First-principles data

When a C atom (in C4H10Al; bonded to 3 H and C; one of 2 alike) of reacted AlEt3 (split into C4H10Al (on O) and C2H5 (on Si)) on surface of dried amorphous SiO2, with exposed Si atoms under strain and 1.4 free OH per square nanometre (surface concentration Γ = 0.69 nm⁻²) is calculated with r²SCAN on r²SCAN+rVV10 geometries (remark: one small patch, and a learned potential made the glass; the surface is metastable, as it has a lower form; other products may be lower), the ground-state QTAIM charge of C is 0.00 e, the Bader atomic charge q(C) in the core-hole final state, hole charge counted is -1.09 e, the gain in QTAIM electron population of the adsorbate due to the core hole (exaggerates the charge transfer) is 0.07 and the spread of the C 1s initial-state shifts across like atoms (highest minus lowest) is 0.26 eV.